Simulation summary

- Sb3AsO2S4 [Cm]: HSE06+D3(BJ) (remark: doubtful: it includes the strain energy of another functional's geometry) ΔE_mix vs. Cmc21 As2OS2 and Cmc21 Sb2OS2 12.20 meV atom⁻¹
- SbAsOS2 [Cmc2_1, #36]: r2SCAN+D3(BJ) (remark: doubtful: the cell and its end members may not have kept one structure) ΔE_mix vs. Cmc21 As2OS2 and Cmc21 Sb2OS2 14.24 meV atom⁻¹